Simulation summary

Within r²SCAN, tantalum at the hafnium position (Ta_Hf) (site 2 of 2) in ordered Hf₀.₇₅Zr₀.₂₅O₂ (#25) (substitution level 1/6) is found to have a computed largest eigenvalue gap in the neighborhood of the Fermi level of 3.923 eV and a computed HOMO-LUMO gap of 0.245 eV.